First-principles data

With GGA-PBEsol, we obtain for ordered Hg0.2Cd0.8Se in R3m a lowest optical phonon at the zone centre (negative if imaginary) of 19.99 cm⁻¹, a mean lattice thermal conductivity at 300 K of 2.295 W/(m K), a lattice thermal conductivity across the c axis at 300 K of 2.686 W/(m K) and a mean lattice thermal conductivity at 300 K with a single isotope of each element of 2.325 W/(m K).